Computed values

Ni2AuCu [Cmmm]; LAK (remark: doubtful: it includes the strain energy of another functional's geometry); formation enthalpy: 0.16 eV/atom
Na3Sr3Zn3Bi2As [Imm2]; PET-OMat-S (machine-learned potential); formation enthalpy: -0.45 eV/atom
BaSrW2O8 [No. 119]; DFT (r2SCAN); max. Γ phonon freq. (computed cell): 971.5 cm⁻¹
Pb2SiGeC2 [No. 156]; PET-MAD-S 1.6 (machine-learned potential); C44: 9.00 GPa; max. Γ phonon freq. (computed cell): 669.2 cm⁻¹; isotropic Poisson ratio (VRH): 0.293
Zr2NiIn [No. 123]; PET-OMat-S (machine-learned potential); modulus of rigidity (Hill average): 25.77 GPa; Hill-averaged Young's modulus: 71.41 GPa; C11: 127.2 GPa; C12: 89.31 GPa; C13: 94.14 GPa; C33: 127.3 GPa
HfRuCoSi [No. 216]; MACE-MPA-0 (machine-learned potential); modulus of rigidity (Hill average): 63.75 GPa; Hill-averaged Young's modulus: 174.3 GPa; C11: 304.6 GPa; C12: 174.8 GPa; C44: 62.97 GPa; isotropic Poisson ratio (VRH): 0.367
Sc4SSe5 [No. 12]; r²SCAN+D3(BJ) (remark: doubtful: it includes the strain energy of another functional's geometry); formation enthalpy: -1.96 eV/atom
chalcopyrite CuBSe2 [I-42d], +1% biaxial strain in the (001) plane; hybrid DFT (HSE06); calculated minimum vertical band gap: 2.347 eV
ScAlN2 [No. 160], +1% biaxial strain in the (0001) plane; DFT (r2SCAN); out-of-plane strain ε⊥ for the (0001) orientation: -0.560 %
BaCo2F6 [No. 162]; hybrid DFT (HSE06); a: 5.448 Å; lattice parameter c: 5.543 Å; D_calc: 4.302 g/cm^3; average distance from each atom to its closest neighbor: 2.115 Å; shortest bond length from Co to its first coordination sphere: 2.053 Å; maximum first-shell Co–neighbour separation r_max: 2.053 Å
Ca5NbO6 [No. 12], +2.4% uniaxial strain along [100], other dimensions held; DFT (PBEsol); softest optical mode frequency at q = 0 (negative if unstable): 164.7 cm⁻¹
PdPtNiSi3 [No. 160]; SG4; volume: 14.5 A^3/atom
CsK2InCl6 [R3], -1% biaxial strain in the (0001) plane; DFT (r2SCAN); volume: 34.4 A^3/atom
Li2TeO3 [No. 150]; DFT (PBEsol); calculated band gap Eg: 2.65 eV
LaCoCd5 [No. 123]; hybrid DFT (HSE06) (remark: doubtful: the cells may be in different spin or electronic states, so their differences needn't come from the stated change; without LO-TO splitting); maximum zone-center phonon frequency (no LO-TO splitting): 168 cm⁻¹
RuIn3 [No. 136], +2.4% uniaxial strain along [110]; rMS-RPBEl; E_strained − E_unstrained: 4.707 meV per atom; applied uniaxial stress (σ > 0 for tension): 2.933 GPa
Mg4STe3 [No. 156]; DFT (PBEsol); reciprocal of the direction-averaged inverse hole effective mass: 0.510 m₀; modulus of rigidity (Hill average): 11.81 GPa; Hill-averaged Young's modulus: 32.18 GPa; C11: 55.94 GPa; C12: 31.92 GPa
LiZrCu4 [No. 216]; DFT (PBEsol) (remark: without LO-TO splitting); maximum zone-center phonon frequency (no LO-TO splitting): 362 cm⁻¹
Mg2ZnN2 [No. 139], +2% uniaxial strain along [100]; PBE0-1/3; calculated band gap Eg: 2.54 eV
ScInS2 [No. 160], -3.6% biaxial strain in the (0001) plane, other dimensions held; hybrid DFT (HSE06); calculated band gap Eg: 0.60 eV
PbZnSe2 [Cm]; WC; volume: 28.1 A^3/atom
MnFe2Al3 [No. 123]; AM05; formation enthalpy: -0.33 eV/atom
Sc2Co4BCSi2 [No. 38]; hybrid DFT (HSE06); DOS near EF (about ±0.2 eV): 0.237 states/eV per atom
CuAl2AsS2 [No. 119], on the lattice of CuGa2AsS2; N12 (remark: without LO-TO splitting); maximum zone-center phonon frequency (no LO-TO splitting): 447 cm⁻¹